Calculated properties

ordered NbS1.5Se0.5 (P3m1), at 1.5 GPa by r²SCAN+D3(BJ) => theoretical band-gap energy 0.00 eV